DFT results

gas-phase dissociation of the loosely bound SeO(OH)2⁻ complex into SeO(OH)⁻ and OH
functional: ωB97M-V//ωB97X-D3(BJ)
remark: not checked against measurements
reaction energy for dissociation at 0 K: 3.21 eV

cleavage of iodine from surface-bound SiClI, with SiCl and I both staying adsorbed, on NbSi2(10-12) terminated by silicon
functional: harmonic transition-state theory on rev-vdW-DF2
remark: this method missed its lab check on barriers; the saddle has no imaginary mode on a rigid slab; the surface itself rearranges
lg(k_fwd/s⁻¹) at 200 °C: 12.6
lg(k_fwd/s⁻¹) at 300 °C: 12.5
lg(k_fwd/s⁻¹) at 400 °C: 12.5
log10 of the reverse rate coefficient in s⁻¹ per surface site at 300 °C, for unit coverages of the reacting species: 4.2

H-terminated Si(100)-(2×1), one H per surface dimer atom, reaction Si-H* + Ge2H6 → Si-GeH3* + GeH4, 1.18 nm² cell, gas at 10 Pa
functional: transition-state theory on r2SCAN+rVV10
remark: this method missed its lab check on sticking probabilities; an upper limit; with estimated vibrations
log10 of the net rate per site in s⁻¹ at 150 °C, ignoring competing reactions: -23.5
log10 of the net rate per site in s⁻¹ at 250 °C, ignoring competing reactions: -18.9
log10 of the net rate per site in s⁻¹ at 350 °C, ignoring competing reactions: -15.7
log10 of the net rate per site in s⁻¹ at 450 °C, ignoring competing reactions: -13.4

Si dangling bond (backed by one Ge, one O and one Si) near the interface of HfO2/SiO2 on Si0.75Ge0.25(001) strained to Si, 0.6 Å into the Si0.75Ge0.25 from interface 1, the upper (001) face of Si0.75Ge0.25 against SiO2, total charge 0, reaction: Si-H + HCl → Si-Cl + H2
functional: RPBE + transition-state theory with a kT/h prefactor
remark: one path at one site in one model; an end point may not be fully relaxed; not checked against measurements
log10(k_forward [s⁻¹]), ZPE included, at 125 °C: -22.8
log10(k_forward [s⁻¹]), ZPE included, at 400 °C: -8.0
log10(k_rev/s⁻¹) with zero-point energy correction at 125 °C: -14.7
log10(k_rev/s⁻¹) with zero-point energy correction at 400 °C: -3.2

isolated slab with 3 metal-atom layers built from bulk ferroelectric Pca21 ZrO2 in the (010) orientation, polar axis c, bare
functional: r2SCAN+rVV10
remark: not checked against measurements; it may have no barrier to the lower form; only metastable
tensile (+) or compressive (−) surface stress along the cell's 5.08 Å axis: -1.05 N/m
surface stress τ transverse to the 5.08 Å unit-cell edge (τ > 0 tensile): -0.50 N/m
magnitude of the surface stress fxy (x along the 5.08 Å cell edge): 0.45 N/m

La5RuPb3 (P63/mcm), r2SCAN structure
functional: PBEsol + Boltzmann transport with a constant mean free path
remark: the same calculation in r2SCAN missed its lab check; the mean Hall coefficient's sign depends on the scattering that is assumed; so anisotropic that a polycrystal's value can lie far from the mean
295 K Hall concentration (unsigned, from the mean Hall coefficient): 1.33 ×10²² cm⁻³
Hall mobility per nm of mean free path at 295 K: 1.32 cm²/(V s)

non-crystalline SiCN hydrogenated to 21 at.% H (cell formula Si46N32C26H28), one Xe atom, at one cell's bottleneck, centred 2.21 Å from the nearest atom of the undisturbed glass, closest contact Xe to H 2.54 Å
functional: r2SCAN+rVV10
remark: not checked against measurements; the glass is a bond-switching model; bonds of the glass change; the gas only turns or shifts at the saddle
permeation barrier (highest point on the lowest-barrier path through the glass, relative to the free gas): 4.49 eV
ZPE correction to the permeation barrier: 0.01 eV

a-InGaO (In:Ga = 1:5), O atom (of a hydroxyl; neighbours Ga at 1.94 Å (which has 5 O), Ga at 2.16 Å (5 O); H at 0.978 Å; 0.98 Å from the defect) at interstitial H (charge -1; as a hydroxyl; nearest metals Ga at 2.6 Å, Ga at 2.6 Å, Ga at 2.7 Å, Ga at 2.8 Å and Ga at 2.8 Å)
functional: HSE06 ΔSCF on r2SCAN geometries
remark: a learned potential made the glass; metals trap two of the electrons, and in HSE06 such forms are almost never as stable as charge +1; includes a lasting rearrangement of the glass; without the cell's charged background, about 0.2 eV higher per unit of positive charge
core-electron binding energy shift ΔCEBE of O 1s from the O mean in the defect-free film: 0.26 eV

Gd-doped tetragonal (P42/nmc) ZrO2 with Gd on 6.25% of cation sites and compensating vacancies on 1.56% of O sites, clamped to the polar phase's (001) plane at -1% biaxial strain, in its own lowest orientation, one quasi-random Zr30Gd2O63 cell
functional: DFT (PBEsol)
remark: the same calculation in r2SCAN+rVV10 missed its lab check
mean strain-clamped static permittivity, electronic plus ionic: 42.6
clamped out-of-plane static dielectric constant with the c axis lying in the film plane: 54.3
lowest principal low-frequency permittivity at constant strain, electronic plus ionic: 22.2
middle principal static relative permittivity at fixed strain: 48.8
largest principal static εr at constant strain: 56.7

one He atom on free-standing graphene with a six-atom hole (one ring), in its physisorption well
functional: rev-vdW-DF2 on r2SCAN+rVV10 geometries
size of the largest atomic moment that opposes the main one (in its PAW sphere): 0.51 μB
size of the largest atomic moment (in its PAW sphere): 0.51 μB

isolated Sc⁰–Tl⁰ atom pair, lowest electronic state found, classical scattering by the repulsive part of the potential, by centre-of-mass energy
functional: scalar-relativistic CCSD(T)
remark: not checked against measurements; less sure, as one determinant describes the pair poorly
cross section for momentum transfer at an energy of 100 eV: 4.90 Å²

N2H4* → NH2NH* + H* on Ru(10-15)
functional: r2SCAN+rVV10//rev-vdW-DF2
remark: not checked against measurements
reaction energy E_rxn, non-interacting separate adsorbates: -0.62 eV

the aqueous equilibrium [Ce(H3SiO4)(H2O)7]²⁺ ⇌ [Ce(H3SiO4)(OH)(H2O)6]⁺ + H⁺, ligand, in any protonation state: silicate
functional: PBE0-D3(BJ)/SMD//B3LYP-D4 with 12 explicit outer waters
remark: the same calculation in ωB97M-V/SMD missed its lab check; the method's mean absolute error on like measurements is 2.2 log units
−log₁₀ Ka (T = 25 °C): 10.4

Zr2PdH2 (#139), r2SCAN structure
functional: r2SCAN meta-GGA
(ρ₀λ)_a, constant mean free path: 9.17 ×10⁻¹⁶ Ω m²
(ρ₀λ)_c, constant mean free path: 9.45 ×10⁻¹⁶ Ω m²
resistivity times electron mean free path (same λ for all states, from the directional mean of the conductivity): 9.26 ×10⁻¹⁶ Ω m²

zinc-blende SiGe, Fe_i defect, an ordered alloy, charge 0, spin 1, about Td symmetry, nucleus: Fe with 4 Si at 2.41 to 2.42 Å and 6 Ge at 2.80 to 2.81 Å, part of the defect and with the most spin
functional: r2SCAN on HSE06 geometries
Voronoi spin population of the atom: 2.166 electrons

gaseous SiI⁺, singlet, cation of: iodosilylidyne radical
functional: ωB97X-D3(BJ)
ZPVE: 0.030 eV
harmonic frequency ωe: 484 cm^-1

ruthenium aluminide (#221), N atoms randomly occupying interstitial sites, 6.1 per 100 lattice sites
functional: r2SCAN on PBEsol geometries
approximate Ru share of the projected DOS at the Fermi level: 98 %
approximate Al share of the projected DOS at the Fermi level: 0.0 %
approximate N share of the projected DOS at the Fermi level: 2 %

HNEtMe adsorbed on α-quartz SiO2(0001) with 9.7 geminal silanols per nm², coverage 0.70 per nm², intact
functional: r2SCAN+rVV10
remark: at best metastable, as a reacted form is lower in r2SCAN+rVV10
E_def,surf: 0.54 eV
adsorbate distortion energy: 0.04 eV
adsorbate-surface interaction energy E_int at the adsorbed geometry: -1.37 eV
ΔEc,nl on adsorption (nonlocal dispersion term): -0.25 eV

gaseous MoCp(allyl)(CO), name: (allyl)(carbonyl)(cyclopentadienyl)molybdenum
functional: ωB97X-D3(BJ)
remark: a ground state's spin is unsure
Hirshfeld atomic charge of Mo: 0.43 e
Hirshfeld charge on the Cp ligand: -0.06 e
net Hirshfeld charge on the allyl ligand: -0.24 e
Hirshfeld charge of the carbonyl ligand: -0.14 e

amorphous mixed oxide of indium, gallium and zinc in the atomic proportions 3:1:2, O atom (bonded to 2 In and 1 Zn; 2.67 Å from the defect) at an O vacancy holding one H (charge -1; as H on metal; the missing O was bonded to 4 In; nearest metals In at 1.9 Å, In at 2.0 Å, In at 2.3 Å, In at 2.3 Å and Ga at 3.5 Å)
functional: HSE06 on r2SCAN geometries
remark: such values missed their lab check; a learned potential made the glass; metals trap two of the electrons, and in HSE06 such forms are almost never as stable as charge +1
oxygen-17 quadrupolar coupling C_Q: 5.80 MHz

amorphous In-Ga-Zn oxide (In:Ga:Zn = 5:1:3), O atom (bonded to 2 In and 2 Zn; 3.80 Å from the defect) at interstitial H (charge -1; as a hydroxyl; nearest metals Zn at 2.5 Å, Zn at 2.6 Å, Zn at 2.6 Å, In at 2.9 Å and In at 2.9 Å)
functional: LAK on r2SCAN geometries
remark: such values missed their lab check; a learned potential made the glass; metals trap two of the electrons, and in HSE06 such forms are almost never as stable as charge +1; includes a lasting rearrangement of the glass
oxygen-17 quadrupolar coupling C_Q: 2.71 MHz

amorphous mixed oxide of indium, gallium and zinc in the atomic proportions 1:4:1, O atom (bonded to 2 In and 1 Ga; to 2 In and 2 Ga without the defect; 2.42 Å from the defect) at an O vacancy (charge 0; the missing O was bonded to 1 In and 2 Ga; nearest metals Ga at 1.3 Å, Ga at 1.6 Å, In at 2.2 Å, In at 3.4 Å and Ga at 3.4 Å)
functional: LAK on r2SCAN geometries
remark: such values missed their lab check; a learned potential made the glass
oxygen-17 quadrupolar coupling C_Q: 3.75 MHz

NiSi2, B step (close-packed, with a triangular microfacet) on the (111) surface, fluorite structure, unreconstructed, terrace ending in a whole Si-Ni-Si layer, one layer high, from the vicinal (110) surface with terraces 4.4 Å wide, third lowest-energy edge termination in PBEsol at midway chemical potentials, whose least coordinated atom is Si with 3 neighbours, with 1 more Si atom per period than the crystal and its terraces would have
functional: RPBE on rescaled PBEsol geometries
remark: such dipoles came out smaller than the few measured ones
dipole moment per step-edge period μ_step (positive for a work function decrease): -0.155 D

PH(O)(OCH2CH3)–OCH2CH3 in an aqueous environment, before any attack on the bond shown by the dash
functional: B3LYP-D4/C-PCM
P–O distance to the leaving group: 1.584 angstrom